First-principles data

r²SCAN run on Cu15Zn4Ge (P4/mmm) finished: average net Bader charge per Cu atom = -0.06 e, average net Bader charge per Zn atom = 0.23 e, average net Bader charge per Ge atom = -0.11 e
r2SCAN+U run on Co2As2O7 (P-1) finished: average net Bader charge per Co atom = 1.49 e, average net Bader charge per As atom = 2.86 e, average net Bader charge per O atom = -1.24 e
r²SCAN run on intermetallic Mg3Pt3In (R-3m, #166) finished: average net Bader charge per Mg atom = 1.60 e, average net Bader charge per Pt atom = -1.79 e, average net Bader charge per In atom = 0.58 e
r²SCAN run on Hg2CdZnS4 (mercury cadmium zinc sulfide) (I-42m, #121) finished: average net Bader charge per Hg atom = 0.59 e, average net Bader charge per Cd atom = 0.95 e, average net Bader charge per Zn atom = 0.97 e, average net Bader charge per S atom = -0.77 e